Calculated properties

Crystal, System, Method, Remark, Log10 of the uptake rate on O-covered Mo over that on SiOCH (150 °C)
"Mo(110), with half a layer of O in threefold hollows (2×1) versus methylated amorphous SiO2 (a model of SiOCH), with 2.8 Si-CH3 and 1.4 OH per nm²", "initial uptake of tricarbonyl(2,3-dimethylbutadiene)ruthenium with no inhibitor, precursor at 10 Pa", transition-state theory on r2SCAN+rVV10 (no better than guessing on published processes), "this method missed its lab check on sticking probabilities; first steps on ideal surfaces, not a film's selectivity; one patch of a glass that a learned potential made; the slab may have a lower form; this approach missed its lab check on selectivity; uptake on O-covered Mo may be too high; uptake on SiOCH may be too low", 13.3